First-principles data

K3LaY2Se6 (C2/m) was studied in r2SCAN+rVV10, where its energy above hull equals 6 meV/atom, its cohesive energy equals 4.72 eV/atom and its density equals 4.24 g/cm³.

Au2MnZr6 (P-62m, #189) was studied in r2SCAN, where its log moment slope with log volume equals 4.95 and its hydrostatic bulk modulus equals 106 GPa.